{"compound": "Al3AgTi2", "space_group": "P6_3/mmc", "method": "WC", "magnetization M [μB per atom]": 0.15}
{"compound": "Co3Ni7", "space_group": "Amm2", "method": "PBEsol", "magnetization M [μB per atom]": 0.94}